Simulation summary

formula & symmetry & system & method & result \\
\hline
CoCu & P4/mmm & - & AM05 & density of electronic states g(E) within roughly 0.4 eV on either side of the Fermi level 1.119 states/eV per atom; spin polarization near the Fermi level -69.40 %; largest atomic spin magnetic moment 1.695 μ_B \\
GeSi3C3Sn & P3m1 & - & PBE+D3(BJ) & density of electronic states g(E) within roughly 0.4 eV on either side of the Fermi level 0.147 states/eV per atom \\
B2 AlNi & Pm-3m & Zn substituting for Al, 1 in 16 & AM05 & density of electronic states g(E) within roughly 0.4 eV on either side of the Fermi level 0.452 states/eV per atom \\
Ti2ZrSSe5 & P3m1 & neutral S-on-Se antisite (site 4 of 5), 36-atom cell & LDA & density of electronic states g(E) within roughly 0.4 eV on either side of the Fermi level 0.272 states/eV per atom \\